First-principles data

DFT-PBEsol predicts that Ti substituting for Mo in Ta4Mo2RuCo (R-3m) (1 in 8) has an average DOS within approximately ±0.4 eV of the Fermi level of 0.602 states/eV per atom, a near-E_F spin polarization of 19.58 %, a net μ_spin per cell of 3.976 μ_B and a highest spin magnetic moment among all atomic sites of 0.956 μ_B.

HISS gives a Ca_Ba center in Ba6IrPt2 (No. 148) (1 in 24) an average DOS within approximately ±0.4 eV of the Fermi level of 0.540 states/eV per atom.

DFT-PBEsol gives a Mn_Rh (q = 0) center in TaMnIrRh (No. 119) (32-atom cell) an average DOS within approximately ±0.4 eV of the Fermi level of 0.887 states/eV per atom, a near-E_F spin polarization of -3.99 %, a net μ_spin per cell of 1.942 μ_B and a highest spin magnetic moment among all atomic sites of 2.760 μ_B.

TPSS predicts that a neutral Ru vacancy in Ru2IrSi3 (P4/mmm) (24-atom cell) has an average DOS within approximately ±0.4 eV of the Fermi level of 0.386 states/eV per atom.

HISS gives PtNi3Zn4 (No. 47) an average DOS within approximately ±0.4 eV of the Fermi level of 0.213 states/eV per atom.

HISS predicts that a Ru_Pt (q = 0) center in RuPt2 (No. 139) (27-atom cell) has an average DOS within approximately ±0.4 eV of the Fermi level of 0.766 states/eV per atom.

DFT-PBEsol gives a Cu_Rh (q = 0) center (site 1 of 3) in Rh3Ni3Cu2Al8 (No. 123) (32-atom cell) an average DOS within approximately ±0.4 eV of the Fermi level of 0.350 states/eV per atom.

DFT-PBEsol predicts that an In_Cr center (site 1 of 2) in Cr3C2 (trichromium dicarbide) (No. 63) (1 in 18) has an average DOS within approximately ±0.4 eV of the Fermi level of 0.733 states/eV per atom.

r2SCAN+SOC predicts that a B_i (q = 0) center in RuRh2Al3 (No. 123) (24-atom cell) has an average DOS within approximately ±0.4 eV of the Fermi level of 0.235 states/eV per atom.

vdW-DF-C09 predicts that a neutral Te vacancy (site 2 of 4) in HfZr2VTe8 (P2/m) (24-atom cell) has an average DOS within approximately ±0.4 eV of the Fermi level of 0.588 states/eV per atom, a near-E_F spin polarization of 30.80 %, a net μ_spin per cell of 3.114 μ_B and a highest spin magnetic moment among all atomic sites of 1.868 μ_B.

v2-sregTM predicts that Ca2Pd3AgSb4 (P-4m2) has an average DOS within approximately ±0.4 eV of the Fermi level of 0.400 states/eV per atom.

DFT-PBEsol predicts that A15 V3Ge (No. 223) has an average DOS within approximately ±0.4 eV of the Fermi level of 1.277 states/eV per atom.